First-principles data

At the DFT (r2SCAN) level, YbZn2(PO4)2 (P-1) shows a magnetization of 0.011 T and a P(EF) of -87 %.

At the DFT (r2SCAN) level, Ba6PtIn2 (P21/c) shows a magnetization of 0.055 T and a P(EF) of -94 %.

According to DFT (r2SCAN), tetragonal CaYMg2 (#123) has a magnetization of 0.033 T and a P(EF) of -13 %.

According to DFT (r2SCAN), rhombohedral EuCuO2 (#166) has a magnetization of 1.07 T and a P(EF) of 100 %.

At the DFT (r2SCAN) level, tetragonal Sr2La4Mg2RuO12 (#139) shows a magnetization of 0.082 T and a P(EF) of -94 %.

According to DFT (r2SCAN), rhombohedral Cu2Cr3TiS8 (#166) has a magnetization of 0.39 T and a P(EF) of 75 %.

According to DFT (r2SCAN), cubic LaYScMg (#216) has a magnetization of 0.026 T and a P(EF) of 34 %.

According to DFT (r2SCAN), monoclinic TaNi2Pt8 (#12) has a magnetization of 0.20 T and a P(EF) of -25 %.

At the DFT (r2SCAN) level, monoclinic Sr2RuTaO6 (#12) shows a magnetization of 0.093 T and a P(EF) of -100 %.

According to r2SCAN+rVV10, rhombohedral Ta4MoSe9S (#160) has a magnetization of 0.10 T and a P(EF) of -39 %.

According to DFT (r2SCAN), Ga-1212 Sr2EuCu2GaO7 has a magnetization of 0.41 T.

At the DFT (r2SCAN) level, rhombohedral Mg3RuO6 (#148) shows a magnetization of 0.22 T and a P(EF) of 100 %.